Simulation summary

When Ti2O3 in R-3c, no. 167 (in the unit cell of V2O3) is calculated with PBE+D2, the calculated bandgap energy is 0.00 eV. Experimentally, unstrained Ti2O3 (R-3c) has a band gap of 0.1 eV.

We ran HSE06@PBE on a sheet of BiSbTe3 and found that its calculated bandgap energy is 1.14 eV.

We ran HSE06@PBE on In3Ga2AlN6 in Cm, no. 8 and found that its calculated bandgap energy is 1.54 eV.

We ran DFT (PBE) on InGaP2 in P3m1, no. 156 (-1% uniaxial strain parallel to [1-100]) and found that its calculated bandgap energy is 0.55 eV. In the lab, InGaP2 (phase not stated) shows a band gap of 1.83 eV (p-type layer in tandem cell).